Calculated properties

underdense amorphous InGaZnO4 of density 5.24 g/cm³, O atom (bonded to 1 In, 1 Ga and 1 Zn; to 1 In, 1 Ga and 2 Zn without the defect; 2.75 Å from the defect) at an O vacancy holding one H (charge -1; as H on metal; the missing O was bonded to 1 In, 2 Ga and 1 Zn; nearest metals Zn at 1.6 Å, In at 2.0 Å, Ga at 2.3 Å, In at 3.2 Å and Ga at 3.4 Å) by r²SCAN (remark: not checked against measurements; a learned potential made the glass; it may ionize in a larger cell; metals trap two of the electrons, and in HSE06 such forms are almost never as stable as charge +1; without the cell's charged background, about 0.2 eV higher per unit of positive charge; with the core hole its sign may differ) -> O 1s binding energy shift without final-state effects, relative to the O average in the defect-free film -0.22 eV, O 1s BE shift (initial state only, same atom, defective minus pristine) -0.53 eV